Calculated properties

According to PBEsol line-up and work functions (HSE06 valence edge cancels), Ag/GaP(110) has a slope parameter S of 0.088.
According to PBEsol line-up and work functions (HSE06 valence edge cancels), the Ca–BeTe–Si(110) junction with 1 atomic planes of BeTe has a slope parameter S of 0.15.